Relaxed structures from a DFT study of interstitial Cu at the Cd core of the Frank partial of interstitial type in CdTe (F-43m)

They can include metastable forms and reference structures, such as a clean host or a free molecule. Learned potentials proposed many of the starting structures, and made any amorphous part.

The defect in the dipole's cell (Cd312CuTe312, charge +1), relaxed in r2SCAN:
625
Lattice="24.1519 -24.6526 0.0031 23.9229 24.6526 -0.1369 0 0 18.5481" pbc="T T T"
Cd 30.832 -3.428 -0.051
Cd 41.674 2.283 -0.109
Te 25.306 3.314 -0.057
Te 33.543 3.32 -0.085
Cd 28.021 4.242 -0.072
Cd 35.862 5.051 -0.075
Te 19.867 7.135 -0.064
Te 28.044 7.095 -0.092
Cd 22.59 8.011 -0.081
Cd 17.42 12.178 -0.078
Te 27.936 -15.608 -0.034
Cd 30.625 -14.752 -0.03
Te 14.686 -12.524 0.001
Te 30.644 -11.931 -0.034
Cd 17.253 -11.257 -0.018
Cd 33.41 -11.329 -0.036
Cd 25.304 -10.852 -0.039
Te 33.388 -8.461 -0.04
Te 17.361 -8.41 -0.015
Cd 12.054 -8.16 0.014
Te 25.341 -8.011 -0.039
Cd 36.175 -8.049 -0.009
Cd 19.936 -7.165 -0.029
Cd 28.04 -7.112 -0.041
Te 12.223 -5.333 0.041
Cd 6.766 -5.104 0.003
Te 36.116 -5.032 -0.044
Te 19.967 -4.303 -0.027
Te 28.101 -4.26 -0.04
Cd 22.64 -3.307 -0.034
Te 6.708 -2.284 -0.01
Te 30.843 -0.544 -0.022
Te 22.622 -0.449 -0.038
Cd 17.054 0.309 -0.035
Cd 25.34 0.462 -0.031
Te 17.017 3.324 0.017
Cd 19.744 4.251 -0.038
Te 11.858 8.558 0.019
Cd 14.697 8.767 -0.031
Te 14.64 11.642 -0.046
Cd 11.823 5.799 0.29
Cu 36.607 -2.497 0.742
Cd 37.817 1.998 1.157
Te 8.076 1.555 2
Te 43.089 -2.347 2.129
Cd 40.474 -1.378 2.136
Cd 13.666 -1.029 2.087
Te 35.008 -1.022 2.135
Cd 45.499 2.396 2.136
Cd 39.975 5.782 2.149
Cd 34.564 8.696 2.142
Cd 24.11 23.225 2.139
Te 40.255 -5.821 2.19
Cd 43.013 -5.157 2.17
Te 16.006 -4.68 2.231
Cd 8.055 -1.243 2.218
Te 40.399 1.408 2.222
Cd 5.375 2.394 2.171
Te 12.861 4.112 2.231
Cd 32.113 4.302 2.201
Te 37.405 4.545 2.229
Te 23.96 7.079 2.241
Te 32.106 7.194 2.202
Cd 26.663 8.022 2.224
Te 26.73 10.87 2.206
Te 18.648 11.073 2.242
Te 34.689 11.539 2.174
Cd 21.378 11.862 2.223
Cd 29.394 11.898 2.191
Te 21.415 14.7 2.199
Te 29.457 14.75 2.18
Cd 24.107 15.602 2.188
Cd 16.116 16.01 2.224
Cd 32.043 15.965 2.178
Te 24.105 18.435 2.165
Cd 26.758 19.417 2.168
Te 24.205 -23.257 2.266
Te 21.386 -19.444 2.29
Cd 24.012 -18.424 2.284
Te 16.017 -16.059 2.304
Te 31.926 -15.746 2.277
Te 23.961 -15.599 2.285
Cd 18.617 -14.897 2.292
Cd 26.618 -14.638 2.279
Te 34.691 -12.347 2.306
Te 18.659 -12.065 2.296
Te 26.63 -11.808 2.283
Cd 13.291 -11.746 2.321
Cd 21.271 -10.924 2.285
Cd 29.329 -10.946 2.284
Te 37.452 -9.059 2.316
Te 21.317 -8.077 2.285
Te 29.356 -8.108 2.28
Cd 15.946 -7.537 2.272
Cd 32.103 -7.4 2.287
Cd 23.985 -7.079 2.283
Te 8.224 -5.858 2.297
Te 32.108 -4.526 2.277
Te 24.036 -4.229 2.278
Cd 18.56 -3.398 2.292
Cd 26.738 -3.312 2.282
Te 2.825 -2.4 2.305
Te 18.506 -0.512 2.29
Te 26.766 -0.457 2.284
Cd 21.206 0.471 2.274
Cd 29.482 0.461 2.296
Te 21.164 3.333 2.279
Te 29.43 3.314 2.255
Cd 23.899 4.228 2.265
Cd 15.648 4.586 2.26
Te 5.052 5.208 2.262
Cd 7.697 6.097 2.269
Te 15.841 7.507 2.275
Cd 18.595 8.213 2.255
Cd 13.348 12.717 2.277
Te 13.428 -8.909 2.351
Cd 10.8 -4.599 2.356
Cd 34.867 -3.971 2.397
Te 10.87 -1.761 2.448
Cd 10.539 9.477 2.368
Cd 36.951 0.028 3.984
Te 38.959 -2.041 4.399
Cd 11.779 5.47 4.44
Cd 25.509 -22.243 4.54
Cd 38.921 -4.834 4.494
Cd 44.38 -1.42 4.454
Te 4.005 1.441 4.471
Te 44.291 1.388 4.464
Cd 8.968 2.361 4.53
Te 41.391 5.086 4.482
Te 28.044 7.098 4.543
Te 35.963 7.947 4.471
Cd 30.716 8.121 4.518
Cd 38.504 9.289 4.487
Te 22.683 10.864 4.54
Te 30.764 10.99 4.509
Cd 25.376 11.801 4.525
Cd 33.297 12.334 4.494
Te 25.43 14.644 4.505
Te 17.383 14.985 4.545
Cd 28.092 15.644 4.497
Cd 20.129 15.695 4.52
Te 20.133 18.516 4.491
Te 28.106 18.484 4.477
Cd 22.817 19.412 4.487
Te 22.853 22.242 4.461
Te 25.3 -19.418 4.593
Cd 20.086 -18.517 4.618
Cd 27.936 -18.447 4.586
Te 20.01 -15.707 4.614
Te 27.92 -15.626 4.592
Cd 30.605 -14.774 4.579
Cd 22.64 -14.651 4.606
Te 14.7 -12.527 4.628
Te 30.624 -11.953 4.6
Te 22.637 -11.819 4.608
Cd 33.385 -11.335 4.628
Cd 17.255 -11.231 4.604
Cd 25.306 -10.845 4.604
Te 9.505 -9.479 4.638
Te 33.349 -8.488 4.612
Te 17.344 -8.384 4.59
Te 25.349 -8.004 4.603
Cd 36.131 -7.997 4.641
Cd 19.934 -7.177 4.603
Cd 28.05 -7.101 4.604
Cd 6.796 -5.071 4.593
Te 19.977 -4.315 4.591
Te 28.117 -4.246 4.602
Cd 14.69 -3.933 4.622
Cd 30.859 -3.436 4.614
Cd 22.646 -3.307 4.592
Te 6.825 -2.241 4.56
Cd 4.139 -1.378 4.595
Te 22.633 -0.45 4.584
Te 30.928 -0.534 4.601
Cd 17.1 0.406 4.615
Cd 25.348 0.464 4.594
Cd 41.653 2.297 4.595
Te 25.314 3.315 4.582
Te 16.969 3.363 4.579
Te 33.545 3.398 4.559
Cd 28.028 4.246 4.58
Cd 19.724 4.251 4.588
Cd 35.896 5.11 4.581
Te 8.972 5.167 4.593
Te 19.865 7.134 4.576
Cd 22.59 8.011 4.561
Te 11.84 8.317 4.621
Cd 14.648 8.731 4.579
Te 14.603 11.599 4.598
Cd 17.385 12.149 4.558
Cd 12.03 -8.114 4.669
Te 12.137 -5.279 4.744
Te 36.096 -5.119 4.672
Te 14.581 -1.075 4.676
Cd 33.549 0.545 4.918
Te 11.71 1.762 4.93
Cd 11.542 -1.098 5.075
Cd 37.721 1.99 5.622
Cd 40.469 -1.386 6.685
Te 40.233 -5.814 6.809
Cd 42.987 -5.154 6.807
Te 43.087 -2.346 6.767
Te 7.67 1.398 6.793
Cd 45.572 2.383 6.761
Cd 39.95 5.781 6.791
Te 32.099 7.209 6.842
Cd 34.561 8.701 6.798
Te 26.729 10.871 6.844
Te 34.687 11.54 6.814
Cd 29.393 11.898 6.828
Te 21.418 14.695 6.837
Te 29.45 14.749 6.819
Cd 24.11 15.601 6.824
Cd 32.028 15.976 6.813
Te 24.123 18.435 6.8
Cd 26.78 19.42 6.795
Cd 24.143 23.239 6.764
Te 24.288 -23.242 6.886
Te 21.4 -19.456 6.928
Te 29.202 -19.403 6.917
Cd 24.02 -18.428 6.912
Te 16.005 -16.059 6.948
Te 31.906 -15.714 6.91
Te 23.971 -15.602 6.92
Cd 18.604 -14.889 6.927
Cd 26.63 -14.644 6.916
Te 34.692 -12.404 6.923
Te 18.646 -12.056 6.927
Cd 13.298 -11.767 6.947
Te 26.635 -11.812 6.92
Cd 21.262 -10.924 6.926
Cd 29.333 -10.944 6.92
Te 37.43 -9.072 6.944
Te 21.309 -8.076 6.924
Te 29.365 -8.103 6.921
Cd 15.976 -7.601 6.937
Cd 32.11 -7.367 6.932
Cd 23.977 -7.077 6.918
Te 8.162 -5.847 6.943
Te 16.092 -4.75 6.923
Te 32.144 -4.491 6.934
Te 24.024 -4.226 6.916
Cd 18.607 -3.383 6.909
Cd 26.728 -3.312 6.919
Te 2.861 -2.394 6.9
Cd 8.069 -1.415 6.949
Te 18.548 -0.505 6.91
Te 26.762 -0.457 6.911
Cd 29.487 0.435 6.917
Cd 21.236 0.476 6.902
Te 40.278 1.397 6.851
Cd 5.063 2.439 6.874
Te 21.157 3.338 6.905
Te 29.441 3.301 6.89
Cd 23.892 4.23 6.896
Cd 32.118 4.324 6.897
Te 37.404 4.49 6.866
Cd 7.71 6.146 6.902
Te 23.965 7.08 6.878
Te 15.815 7.491 6.912
Cd 26.667 8.023 6.863
Cd 18.588 8.208 6.894
Cd 10.538 9.403 6.913
Te 18.641 11.065 6.877
Cd 21.374 11.856 6.857
Cd 13.339 12.715 6.923
Cd 16.086 16.019 6.854
Te 13.442 -8.933 6.963
Cd 34.918 -3.852 6.984
Te 34.959 -0.873 6.987
Cd 15.907 4.537 6.969
Cd 10.692 -4.521 7.077
Te 12.979 4.72 7.095
Te 10.745 -1.751 7.593
Te 12.013 2.137 7.637
Cd 37.091 0.079 8.729
Te 14.536 -0.91 8.813
Cd 9.214 2.519 8.798
Te 39.021 -2.051 9.01
Cd 38.915 -4.843 9.128
Cd 44.392 -1.42 9.086
Te 44.289 1.388 9.063
Te 41.392 5.079 9.107
Te 35.968 7.914 9.104
Cd 38.493 9.289 9.134
Te 30.762 10.994 9.148
Cd 33.293 12.34 9.132
Te 25.421 14.637 9.145
Cd 28.082 15.632 9.138
Te 20.139 18.53 9.119
Te 28.077 18.469 9.127
Cd 22.824 19.423 9.113
Te 22.873 22.251 9.084
Te 25.287 -19.408 9.239
Cd 20.084 -18.521 9.245
Cd 27.924 -18.436 9.238
Te 20.006 -15.71 9.242
Te 27.926 -15.617 9.24
Cd 30.615 -14.767 9.245
Cd 22.637 -14.66 9.237
Te 30.629 -11.948 9.24
Te 22.636 -11.828 9.241
Cd 33.397 -11.356 9.24
Cd 25.303 -10.852 9.237
Te 33.357 -8.499 9.239
Te 25.339 -8.011 9.236
Cd 19.937 -7.165 9.244
Cd 28.039 -7.11 9.237
Te 19.968 -4.303 9.245
Te 28.102 -4.258 9.236
Cd 14.665 -3.754 9.15
Cd 30.833 -3.42 9.248
Cd 22.641 -3.307 9.238
Te 22.626 -0.449 9.229
Cd 17.053 0.308 9.238
Cd 25.345 0.462 9.23
Te 3.929 1.425 9.228
Cd 41.64 2.285 9.164
Te 25.309 3.313 9.214
Te 33.544 3.329 9.194
Cd 19.743 4.25 9.236
Cd 28.027 4.235 9.207
Cd 35.858 5.06 9.199
Te 9.055 5.26 9.21
Te 19.867 7.133 9.21
Te 28.043 7.091 9.18
Cd 22.59 8.01 9.195
Cd 30.711 8.126 9.164
Cd 14.696 8.764 9.246
Te 22.679 10.862 9.177
Te 14.639 11.636 9.235
Cd 25.372 11.794 9.163
Cd 17.417 12.181 9.197
Te 17.391 15.012 9.17
Cd 20.138 15.711 9.153
Cd 25.45 -22.231 9.251
Te 14.688 -12.525 9.275
Cd 17.254 -11.256 9.256
Te 9.506 -9.476 9.264
Te 17.362 -8.41 9.258
Cd 12.054 -8.159 9.287
Cd 36.133 -7.96 9.257
Te 12.223 -5.333 9.315
Cd 6.766 -5.103 9.278
Te 36.086 -5.078 9.285
Te 6.703 -2.284 9.267
Cd 4.04 -1.395 9.259
Te 30.866 -0.534 9.251
Cd 33.584 0.374 9.26
Te 17.017 3.323 9.291
Te 11.857 8.554 9.294
Cd 11.822 5.795 9.565
Cd 37.748 2.01 10.439
Cd 40.488 -1.374 11.308
Te 8.077 1.555 11.275
Te 40.243 -5.816 11.439
Cd 42.997 -5.149 11.439
Te 43.103 -2.343 11.408
Cd 13.667 -1.029 11.36
Cd 5.375 2.392 11.445
Cd 45.48 2.384 11.405
Cd 39.978 5.779 11.43
Cd 34.561 8.696 11.418
Te 34.688 11.539 11.447
Te 24.106 18.436 11.439
Cd 26.759 19.418 11.443
Cd 24.097 23.223 11.433
Te 24.193 -23.259 11.544
Cd 15.945 -7.537 11.545
Cd 32.104 -7.372 11.549
Te 16.006 -4.68 11.504
Cd 8.055 -1.243 11.493
Cd 21.209 0.47 11.543
Te 40.368 1.411 11.494
Te 29.436 3.306 11.526
Te 12.861 4.11 11.506
Cd 23.901 4.225 11.537
Cd 32.125 4.301 11.505
Cd 15.649 4.585 11.535
Te 37.399 4.563 11.506
Te 5.051 5.205 11.537
Cd 7.696 6.093 11.543
Te 23.962 7.077 11.514
Te 32.103 7.196 11.473
Cd 26.665 8.018 11.499
Cd 18.595 8.212 11.53
Te 26.731 10.867 11.48
Te 18.649 11.071 11.514
Cd 21.378 11.862 11.497
Cd 29.394 11.899 11.468
Te 21.415 14.7 11.473
Te 29.458 14.751 11.455
Cd 24.106 15.603 11.463
Cd 16.088 16.019 11.486
Cd 32.044 15.965 11.453
Te 21.384 -19.453 11.568
Cd 24.009 -18.428 11.559
Te 16.017 -16.061 11.583
Te 31.924 -15.751 11.552
Te 23.959 -15.602 11.559
Cd 18.615 -14.898 11.568
Cd 26.616 -14.638 11.553
Te 34.687 -12.355 11.583
Te 18.658 -12.067 11.571
Te 26.631 -11.808 11.557
Cd 13.291 -11.746 11.595
Cd 21.27 -10.926 11.56
Cd 29.33 -10.94 11.556
Te 37.429 -9.053 11.567
Te 13.428 -8.909 11.624
Te 21.314 -8.08 11.56
Te 29.358 -8.102 11.556
Cd 23.982 -7.083 11.559
Te 8.224 -5.858 11.571
Cd 10.801 -4.599 11.63
Te 32.13 -4.5 11.557
Te 24.028 -4.233 11.552
Cd 34.907 -3.838 11.609
Cd 18.561 -3.398 11.564
Cd 26.73 -3.316 11.555
Te 2.816 -2.399 11.589
Te 34.864 -0.894 11.594
Te 18.507 -0.512 11.562
Te 26.749 -0.461 11.55
Cd 29.466 0.444 11.564
Te 21.166 3.331 11.552
Te 15.841 7.505 11.551
Cd 10.538 9.471 11.644
Cd 13.341 12.73 11.55
Te 10.871 -1.76 11.723
Cd 37.037 0.064 13.21
Te 38.971 -2.055 13.6
Cd 38.897 -4.85 13.734
Te 4.005 1.441 13.746
Te 44.282 1.382 13.744
Cd 11.781 5.471 13.715
Te 35.956 7.938 13.744
Cd 25.508 -22.242 13.81
Te 6.825 -2.241 13.836
Cd 44.341 -1.427 13.765
Cd 33.549 0.395 13.841
Cd 8.971 2.362 13.804
Te 33.541 3.343 13.824
Cd 28.031 4.239 13.844
Cd 35.846 5.092 13.842
Te 41.388 5.067 13.761
Te 28.047 7.093 13.816
Cd 22.592 8.008 13.835
Cd 30.719 8.117 13.794
Cd 38.494 9.283 13.761
Te 22.685 10.862 13.814
Te 30.765 10.988 13.785
Cd 25.377 11.799 13.798
Cd 17.386 12.149 13.827
Cd 33.298 12.331 13.77
Te 25.431 14.642 13.778
Te 17.381 14.985 13.8
Cd 28.093 15.644 13.772
Cd 20.125 15.699 13.79
Te 20.135 18.521 13.755
Te 28.108 18.484 13.751
Cd 22.82 19.415 13.76
Te 22.824 22.244 13.752
Te 25.302 -19.417 13.867
Cd 20.077 -18.525 13.891
Cd 27.938 -18.444 13.859
Te 20.008 -15.713 13.888
Te 27.922 -15.623 13.865
Cd 30.607 -14.769 13.851
Cd 22.637 -14.656 13.88
Te 14.697 -12.531 13.902
Te 30.627 -11.948 13.872
Te 22.636 -11.824 13.882
Cd 33.387 -11.323 13.897
Cd 17.251 -11.233 13.878
Cd 25.304 -10.851 13.879
Te 9.506 -9.481 13.912
Te 33.351 -8.476 13.875
Te 17.341 -8.386 13.864
Cd 12.03 -8.114 13.943
Te 25.345 -8.01 13.879
Cd 36.127 -7.956 13.878
Cd 19.931 -7.179 13.877
Cd 28.045 -7.109 13.879
Cd 6.797 -5.071 13.868
Te 36.073 -5.073 13.913
Te 19.973 -4.317 13.865
Te 28.1 -4.258 13.877
Cd 14.691 -3.933 13.896
Cd 30.833 -3.423 13.869
Cd 22.642 -3.309 13.866
Cd 4.14 -1.378 13.872
Te 14.583 -1.075 13.948
Te 22.626 -0.453 13.857
Te 30.844 -0.536 13.894
Cd 17.103 0.405 13.889
Cd 25.34 0.462 13.864
Cd 41.635 2.269 13.864
Te 25.313 3.313 13.855
Te 16.971 3.363 13.853
Cd 19.726 4.249 13.861
Te 8.974 5.168 13.868
Te 19.867 7.133 13.85
Te 11.841 8.318 13.898
Cd 14.648 8.734 13.853
Te 14.603 11.604 13.867
Te 12.138 -5.28 14.018
Te 11.713 1.763 14.206
Cd 11.545 -1.096 14.349
Cd 37.717 2.023 14.881
Cd 40.395 -1.348 15.884
Te 40.251 -5.829 16.036
Cd 45.58 2.39 16.024
Cd 24.139 23.241 16.039
Cd 43.002 -5.152 16.071
Te 43.007 -2.338 16.074
Te 7.672 1.399 16.067
Te 40.265 1.41 16.15
Cd 5.066 2.445 16.145
Cd 32.128 4.294 16.142
Te 37.39 4.515 16.127
Cd 39.945 5.786 16.06
Te 32.102 7.19 16.114
Cd 26.669 8.021 16.134
Cd 34.557 8.693 16.071
Te 26.73 10.869 16.118
Te 18.641 11.067 16.148
Te 34.688 11.533 16.089
Cd 21.374 11.856 16.129
Cd 29.395 11.895 16.102
Te 21.417 14.696 16.105
Te 29.451 14.747 16.093
Cd 24.11 15.6 16.095
Cd 16.103 16.002 16.119
Cd 32.029 15.974 16.088
Te 24.124 18.434 16.073
Cd 26.781 19.42 16.069
Te 24.293 -23.239 16.159
Te 21.402 -19.452 16.201
Te 29.206 -19.398 16.191
Cd 24.022 -18.424 16.185
Te 16.004 -16.056 16.221
Te 31.91 -15.706 16.183
Te 23.975 -15.598 16.194
Cd 18.603 -14.888 16.199
Cd 26.635 -14.64 16.191
Te 34.695 -12.39 16.195
Te 18.644 -12.055 16.2
Cd 13.296 -11.768 16.22
Te 26.642 -11.808 16.194
Cd 21.261 -10.926 16.2
Cd 29.34 -10.937 16.192
Te 37.438 -9.053 16.186
Te 13.441 -8.934 16.238
Te 21.306 -8.078 16.198
Te 29.38 -8.095 16.196
Cd 15.974 -7.601 16.212
Cd 32.124 -7.342 16.188
Cd 23.974 -7.08 16.192
Te 8.164 -5.849 16.217
Te 16.091 -4.75 16.197
Te 32.154 -4.471 16.189
Te 24.017 -4.23 16.192
Cd 34.917 -3.754 16.201
Cd 18.606 -3.384 16.184
Cd 26.72 -3.316 16.191
Te 2.856 -2.394 16.175
Cd 8.073 -1.414 16.221
Te 34.93 -0.819 16.181
Te 18.548 -0.505 16.186
Te 26.734 -0.461 16.193
Cd 29.448 0.445 16.202
Cd 21.236 0.476 16.178
Te 21.158 3.337 16.18
Te 29.435 3.306 16.166
Cd 23.893 4.228 16.169
Cd 15.908 4.538 16.243
Cd 7.714 6.153 16.175
Te 23.966 7.079 16.152
Te 15.816 7.493 16.185
Cd 18.589 8.209 16.166
Cd 10.541 9.413 16.187
Cd 13.341 12.725 16.189
Cd 10.693 -4.521 16.35
Te 12.98 4.722 16.37
Te 10.748 -1.751 16.867
Te 12.014 2.14 16.914
Cd 36.975 0.17 17.967
Te 14.536 -0.91 18.088
Cd 9.215 2.522 18.072
Te 44.316 1.394 18.338
Cd 39.008 -4.904 18.381
Cd 14.665 -3.754 18.425
Te 38.983 -2.065 18.359
Cd 44.378 -1.412 18.359
Cd 33.538 0.365 18.437
Te 41.39 5.074 18.376
Te 35.967 7.908 18.379
Cd 30.717 8.118 18.431
Cd 38.489 9.289 18.405
Te 30.764 10.988 18.422
Cd 25.372 11.794 18.435
Cd 33.294 12.338 18.405
Te 25.42 14.636 18.418
Te 17.397 15.012 18.444
Cd 28.082 15.631 18.411
Cd 20.146 15.71 18.424
Te 20.141 18.531 18.389
Te 28.077 18.468 18.4
Cd 22.829 19.422 18.386
Te 22.856 22.252 18.353
Cd 25.457 -22.223 18.521
Te 25.293 -19.401 18.511
Cd 20.081 -18.519 18.515
Cd 27.93 -18.427 18.511
Te 20.006 -15.708 18.514
Cd 22.638 -14.66 18.51
Te 22.636 -11.827 18.514
Te 9.506 -9.478 18.539
Cd 4.048 -1.392 18.525
Te 3.934 1.428 18.498
Te 9.055 5.263 18.484
Te 22.678 10.863 18.45
